Computed values

At the GGA-PBEsol level, Cs5AgBr4 (cesium silver bromide) in I4/mmm shows a stiffness matrix element C13 of 3.27 GPa, a stiffness matrix element C33 of 26.58 GPa, a stiffness matrix element C44 of 2.73 GPa, a polycrystalline Poisson's ratio ν (Hill average) of 0.301, a speed of sound (longitudinal, polycrystalline) of 2.157 km/s and a polycrystalline shear wave velocity of 1.150 km/s.

At the GGA-PBEsol level, MgO3Sb in R-3 shows a stiffness matrix element C13 of 92.43 GPa, a stiffness matrix element C33 of 234.7 GPa, a stiffness matrix element C44 of 71.56 GPa, a polycrystalline Poisson's ratio ν (Hill average) of 0.283, a speed of sound (longitudinal, polycrystalline) of 6.869 km/s and a polycrystalline shear wave velocity of 3.777 km/s.

At the GGA-PBEsol level, the V-Mn-Cd compound VMnCd in I4mm shows a stiffness matrix element C13 of 111.7 GPa, a stiffness matrix element C33 of 186.9 GPa, a stiffness matrix element C44 of 70.80 GPa, a polycrystalline Poisson's ratio ν (Hill average) of 0.292, a speed of sound (longitudinal, polycrystalline) of 5.496 km/s and a polycrystalline shear wave velocity of 2.981 km/s.

According to GGA-PBEsol, Cd2GeN4Si in I-4 has a stiffness matrix element C13 of 145.1 GPa, a stiffness matrix element C33 of 206.5 GPa, a stiffness matrix element C44 of 115.8 GPa, a polycrystalline Poisson's ratio ν (Hill average) of 0.300, a speed of sound (longitudinal, polycrystalline) of 6.608 km/s and a polycrystalline shear wave velocity of 3.534 km/s.

At the GGA-PBEsol level, NbTiZnIn in P4mm shows a stiffness matrix element C13 of 94.60 GPa, a stiffness matrix element C33 of 195.6 GPa, a stiffness matrix element C44 of 99.83 GPa, an orientationally averaged unscreened plasma frequency of 4.024 eV, a bare in-plane plasma frequency ωp,ab of 4.670 eV and a direction-averaged ρλ of 14.37 10⁻¹⁶ Ω m².

According to rVV10, NbReS3Se in P3m1 has a stiffness matrix element C13 of 9.97 GPa, a stiffness matrix element C33 of 78.97 GPa, a stiffness matrix element C44 of 11.71 GPa, a largest local magnetic moment (spin contribution) of 0.309 μ_B and a polycrystalline Poisson's ratio ν (Hill average) of 0.310.

According to GGA-PBEsol, KLiMgSe2 (potassium lithium magnesium selenide) in I-4m2 has a stiffness matrix element C13 of 10.88 GPa, a stiffness matrix element C33 of 40.87 GPa, a stiffness matrix element C44 of 4.94 GPa, a polycrystalline Poisson's ratio ν (Hill average) of 0.296, a speed of sound (longitudinal, polycrystalline) of 3.558 km/s and a polycrystalline shear wave velocity of 1.917 km/s.

At the GGA-PBEsol level, the Mg-Ti-Ir-Pt compound MgTiIrPt in I-4m2 shows a stiffness matrix element C13 of 155.3 GPa, a stiffness matrix element C33 of 281.7 GPa, a stiffness matrix element C44 of 109.0 GPa, an orientationally averaged unscreened plasma frequency of 4.634 eV, a bare in-plane plasma frequency ωp,ab of 1.569 eV and a c-axis Drude plasma frequency of 7.714 eV.

At the rVV10 level, GeInO3 in P-31m shows a stiffness matrix element C13 of 59.93 GPa, a stiffness matrix element C33 of 125.4 GPa, a stiffness matrix element C44 of 24.82 GPa, a polycrystalline Poisson's ratio ν (Hill average) of 0.325, a speed of sound (longitudinal, polycrystalline) of 5.380 km/s and a polycrystalline shear wave velocity of 2.738 km/s.

At the HSEsol level, the Ti-Rh-Zn compound TiRh2Zn in P4/mmm shows a stiffness matrix element C13 of 144.0 GPa, a stiffness matrix element C33 of 343.1 GPa, a stiffness matrix element C44 of 96.53 GPa, a polycrystalline Poisson's ratio ν (Hill average) of 0.301, a speed of sound (longitudinal, polycrystalline) of 6.033 km/s and a polycrystalline shear wave velocity of 3.217 km/s.

According to GGA-PBEsol, the Ru-Ni-Sn compound RuNi5Sn2 in I4/mmm has a stiffness matrix element C13 of 156.8 GPa, a stiffness matrix element C33 of 253.5 GPa, a stiffness matrix element C44 of 102.4 GPa, a largest local magnetic moment (spin contribution) of 0.366 μ_B, a polycrystalline Poisson's ratio ν (Hill average) of 0.326 and a speed of sound (longitudinal, polycrystalline) of 5.426 km/s.

At the GGA-PBEsol level, ScInGaN3 (scandium indium gallium nitride) in P3m1 shows a stiffness matrix element C13 of 100.6 GPa, a stiffness matrix element C33 of 397.2 GPa, a stiffness matrix element C44 of 94.40 GPa, a polycrystalline Poisson's ratio ν (Hill average) of 0.280, a speed of sound (longitudinal, polycrystalline) of 7.102 km/s and a polycrystalline shear wave velocity of 3.928 km/s.

According to r²SCAN, the Ti-Rh-Ni compound Ti2RhNi in P4/mmm has a stiffness matrix element C13 of 165.7 GPa, a stiffness matrix element C33 of 242.2 GPa, a stiffness matrix element C44 of 50.80 GPa, a polycrystalline Poisson's ratio ν (Hill average) of 0.383, a speed of sound (longitudinal, polycrystalline) of 5.783 km/s and a polycrystalline shear wave velocity of 2.522 km/s.

According to LDA, BaSr3S4 (barium strontium sulfide) in P4/mmm has a stiffness matrix element C13 of 18.83 GPa, a stiffness matrix element C33 of 130.3 GPa, a stiffness matrix element C44 of 23.73 GPa, a polycrystalline Poisson's ratio ν (Hill average) of 0.250, a speed of sound (longitudinal, polycrystalline) of 4.987 km/s and a polycrystalline shear wave velocity of 2.879 km/s.

At the GGA-PBEsol level, SrAgSb in P-6m2 shows a stiffness matrix element C13 of 15.94 GPa, a stiffness matrix element C33 of 68.47 GPa, a stiffness matrix element C44 of 18.05 GPa, an orientationally averaged unscreened plasma frequency of 1.986 eV, a bare in-plane plasma frequency ωp,ab of 2.180 eV and a c-axis Drude plasma frequency of 1.523 eV.

According to GGA-PBEsol, CaMg2BiAs in P3m1 has a stiffness matrix element C13 of 24.67 GPa, a stiffness matrix element C33 of 73.70 GPa, a stiffness matrix element C44 of 33.44 GPa, a polycrystalline Poisson's ratio ν (Hill average) of 0.233, a speed of sound (longitudinal, polycrystalline) of 4.199 km/s and a polycrystalline shear wave velocity of 2.479 km/s.